DFT results

At the r2SCAN+rVV10 level, polar orthorhombic (Pca21) ZrO2 with uncompensated vacancies on 1.56% of the O sites (stress-free, Zr32O63 cell, uniform polarization reversal through the tetragonal structure) shows a mean anion displacement relative to the cations of 0.595 Å and an effective anion charge averaged over the switching path of -1.97 e. At the r2SCAN+rVV10//rev-vdW-DF2 level, the reaction HBr* → Br* + H* on Mo(110) precovered with 8.0 N per nm² (1.12 nm² cell) (remark: the same calculation in rev-vdW-DF2 missed its lab check on clean surfaces' barriers; the layer rearranges into a higher form than its reference, and a lower one may exist; the barrier may be far too high, as the top wasn't joined to the reactant; any barrier to entering the layer is left out; no saddle, as the path falls straight to the products) shows a highest energy on the proposed pathway, relative to the vapour-phase reactant of 0.11 eV. At the HSE06 on r2SCAN geometries level, a Ga atom (neighbours O at 1.83, 1.84, 1.86 and 1.86 Å; nearest metal Ga at 2.93 Å; 4.06 Å from the defect) at an O vacancy (charge +1; the missing O was bonded to 3 Ga; nearest metals Ga at 1.9 Å, Ga at 2.4 Å, Ga at 3.0 Å, Ga at 3.2 Å and Ga at 3.7 Å) in amorphous Ga2O3 (remark: a learned potential made the glass; this form is never the stable one in HSE06) shows an atomic s spin population ρs in the PAW sphere of 0.002 electrons, an on-site p spin magnetisation within the PAW radius of 0.003 electrons and a d spin density integrated over the atom's PAW sphere of 0.001 electrons. According to ωB97M(2)//PBE0-D3(BJ), the gas-phase reaction SiI(OMe)3 → Si(OMe)3 + I has a bond-breaking enthalpy at 298 K of 351.8 kJ/mol.